Calculated properties

At the rev-vdW-DF2 level, an ordered monolayer of the amine C6H7N (R-NH2 → RNH2*, R = phenyl) on unfunctionalized TiN(100) (4.48 molecules per nm², 2 per cell) (remark: not checked against measurements) shows an energy change per molecule on reaction of the gas with the uncoated surface (negative if energy is released) of -1.02 eV, a reaction energy per unit area relative to the uncoated surface and gas-phase molecules (negative = favorable) of -4.6 eV/nm² and a bare-surface work function Φ0 of 3.18 eV. According to rev-vdW-DF2 on r2SCAN+rVV10 geometries, the reaction Si-C + H2 → Si-H + H-C of one molecule with one Si-C bond in amorphous SiBCN with 8% H (modelled as Si28B24N54C8H10) (at one 1.77 Å bond picked for a low transition state and for a low product, with the attacked Si bonded to 2 N and 1 C, and the leaving C to 1 B and 2 Si at angles of 110° and 117° to the bond) (remark: not checked against measurements; the glass is a bond-switching model; this glass's gap and easiest reactions may be those of defects) has an encounter complex energy relative to the infinitely separated molecule and glass of -0.14 eV. At the r2SCAN level, SiO2 (P3_121, trigonal) (α-quartz structure, in tension along [10-10], other stresses relaxed) shows a tensile stress (true) at 27.5% extension of 43.3 GPa, a tensile stress (true) at 30% extension of 48.2 GPa, a tensile stress (true) at 32.5% extension of 52.9 GPa, a tensile stress (true) at 35% extension of 57.3 GPa, a tensile stress (true) at 37.5% extension of 61.5 GPa and a tensile stress (true) at 40% extension of 65.2 GPa. According to HSE06, an oxygen divacancy (V(O)–V(O)) in cubic Y2O3 (charge -1, spin 1/2, about C2 symmetry, nucleus: O with 4 Y at 2.24 to 2.29 Å, 4.29 Å from the atom with the most spin, mean of 2 alike) has a ¹⁷O hyperfine coupling (Axx + Ayy + Azz)/3 of -8.74 MHz, an anisotropic part b of the ¹⁷O hyperfine interaction (A∥ = a_iso + 2b) of -1.60 MHz, a ¹⁷O quadrupolar coupling constant CQ of -0.81 MHz, a quadrupolar asymmetry parameter ηQ of 0.53, a local spin population from Voronoi analysis of 0.034 electrons and a net s-electron spin within the atom's projector augmented-wave sphere of 0.001 electrons. According to LDA, TiO2 (anatase, 8 f.u. cell, 1 C in place of Ti) (stress-free, space group P1, the ideal anatase cell's axes a ≤ b) (remark: not checked against measurements; includes local shifts around the defects) has a mean polar displacement Δ_Ti along a of 0.011 Å, an average polar displacement of Ti along b of 0.013 Å and a polar displacement parallel to c averaged over titanium sites of 0.029 Å. At the RPBE on rescaled r2SCAN geometries level, a freestanding 0.77-nm-thick (100)-oriented thin film of Ir (Fm-3m, cubic) (4 atomic layers, with 6.7 O atoms/nm² adsorbed in an ordered layer on the top face, 300 K, current along [011]) (remark: not checked against measurements) shows a ballistic conductance per width G/W at -0.2 eV relative to the Fermi level of 14.3 G₀/nm, a ballistic conductance per width G/W at -0.1 eV relative to the Fermi level of 13.7 G₀/nm, a ballistic conductance per width G/W at +0.1 eV relative to the Fermi level of 12.1 G₀/nm and a ballistic conductance per width G/W at +0.2 eV relative to the Fermi level of 12.5 G₀/nm. At the r2SCAN-D4/SMD//B3LYP-D4 level, the aqueous cleavage of the Si-C bond of Si(OH)3-CH2SiH3 (a cluster model of SiC or SiCO) by HF with H3O⁺ (3 further explicit waters, etchant at 1 mol/L, its parts already together, dissociative path) (remark: this method missed its lab check) shows a Δ‡G at 25 °C (greatest increase from the reactants or any preceding local minimum) of 134.8 kJ mol⁻¹ and a log10 of the Eyring rate constant per bond (s⁻¹) at 25 °C and 1 M preassociated etchant of -10.8. At the one-shot HSE06 on r2SCAN+rVV10 orbitals and geometries level, a free-standing (101) film of 6 cation layers cut from tetragonal (P42/nmc) HfO2 (indexed on a 3.6 × 3.6 × 5.2 Å cell, bare) (remark: not checked against measurements) shows a γ_surf (mean of both faces) of 1.20 J/m², an E_rel (reference: bulk monoclinic P21/c) of 434.7 meV per cation and a total energy of the corresponding bulk phase relative to the bulk m-phase (P21/c) of 155.5 meV per cation.